Calculated properties

PBEsol run on MgAgSn₂ in P4/mmm finished: formation energy per atom = -0.08 eV atom⁻¹
revTPSS run on Ca₂Ir₂GaSi in P4mm finished: formation energy per atom = -0.70 eV atom⁻¹
PBEsol run on WRuAg₂ in Amm2 finished: formation energy per atom = 0.56 eV atom⁻¹
PBEsol run on TaNb2HfC4 in P3m1 finished: formation energy per atom = -0.18 eV atom⁻¹